Calculated properties

Formula & Space group & System & Functional & Remark & VBM depth below vacuum [eV] \\
\hline
VPt$_{3}$S$_{4}$Se$_{4}$ & - & nanosheet & HISS & doubtful & 6.52 \\
In$_{3}$Al$_{2}$P$_{3}$As$_{2}$(100) slab & Imm2 & 8.2 Å thick & HSE06 & - & 5.56 \\
Cs$_{2}$Se(010) slab & Fdd2 & 19.2 Å thick & PBEsol+D3(BJ) & - & 2.51 \\
HfSnPtSe$_{6}$ & - & nanosheet & r2SCAN+rVV10 & - & 6.05 \\
Li$_{5}$CuO$_{4}$(100) slab & P$\bar{1}$ & 13.2 Å thick & HISS & - & 5.99 \\
ScGaN2 & Cm & (010) surface, 6.7 Å film & r2SCAN & - & 4.40 \\
AcHO2 & P21/m & (100) surface, 17.3 Å film & PBEsol & - & 4.46 \\
delafossite ScAgO$_{2}$(11$\bar{2}$0) slab & R$\bar{3}$m & 9.6 Å thick & PBEsol & - & 4.81 \\
YHBrI & - & neutral Br monovacancy in a sheet, 36-atom supercell & HSE06 & doubtful & 4.42 \\
SrCa$_{2}$O$_{3}$(10$\bar{1}$0) slab & P$\bar{3}$m1 & 12.0 Å thick & PBEsol & - & 2.90 \\
SrScCuTe$_{3}$(010) slab & P2$_{1}$/m & 6.3 Å thick & MS1 & - & 4.40 \\
Mg$_{2}$GeO$_{4}$(001) slab & Fddd & 10.8 Å thick & HSE06 & - & 7.81 \\
Mg2SeI2 & - & Te substituting for Se in a sheet, 1 in 9 & vdW-DF3-opt1 & - & 6.30 \\
Ca$_{2}$CdO$_{3}$(001) slab & Immm & 20.0 Å thick & HSE06 & - & 4.08 \\
Ba3In2Bi4 & C2/m & (010) surface, 4.9 Å film & HSE06 & doubtful: this k-mesh is coarse for a metal & 3.09 \\
Sn2OFBr & Cmme & (110) surface, 7.7 Å film & PBEsol & - & 5.17 \\
MgCd$_{2}$Hg$_{2}$Te$_{5}$(11$\bar{2}$0) slab & R3m & 9.2 Å thick & r2SCAN+D4 & - & 5.45 \\
La2PbI2 & P-3m1 & sheet, 2 layers & r2SCAN+rVV10 & - & 4.54 \\
CaAl2Si2-type BaMg$_{2}$As$_{2}$(11$\bar{2}$0) slab & - & 6.7 Å thick & HSE12s+SOC & - & 4.13 \\
ordered In$_{0.2}$Ga$_{0.8}$P(11$\bar{2}$0) slab & R3m & 5.9 Å thick & HSE06 & - & 5.76 \\
LiAlP2S6 & - & Te substituting for P in a sheet, 1 in 8 & optB88-vdW & - & 5.48 \\
TiSn$_{2}$S$_{6}$ & P$\bar{3}$1m & nanosheet, N = 2 layers & HSE06+D3 & - & 7.40 \\
tetragonal LiLuF$_{4}$(001) slab & - & 10.5 Å thick & HSE06 & - & 10.39 \\
InAlBP$_{3}$(11$\bar{2}$0) slab & P3m1 & 7.4 Å thick & PBEsol & - & 5.29 \\
ordered BaSe$_{0.5}$Te$_{0.5}$(010) slab & Pmmn & 13.5 Å thick & r2SCAN & - & 4.36 \\
Mg$_{2}$CdZn$_{2}$Te$_{5}$(100) slab & I$\bar{4}$m2 & 8.9 Å thick & AM05 & - & 5.32 \\
ScSiTe$_{3}$ & P$\bar{3}$1m & nanosheet, 1-layer slab & r2SCAN+D3(BJ) & - & 5.63 \\
Ag$_{2}$SeO$_{4}$(001) slab & Fddd & 9.4 Å thick & HSE06 & - & 7.49 \\
Fr$_{2}$NiCl$_{6}$(110) slab & Fm$\bar{3}$m & 3.6 Å thick & r2SCAN+rVV10 & - & 6.78 \\
Sb$_{2}$Te$_{5}$ & C2/m & nanosheet, N = 2 layers & HSE06+D3(BJ) & - & 5.27 \\
Ca$_{2}$MgS$_{3}$(010) slab & Immm & 13.8 Å thick & HISS & - & 5.92 \\
ThIrBi(110) slab & F$\bar{4}$3m & 9.6 Å thick & HISS & - & 3.78 \\